Calculated properties

InGa2BN4 in Pm | DFT (PBE) | average distance from the In site to its 4 nearest neighbors 2.154 Å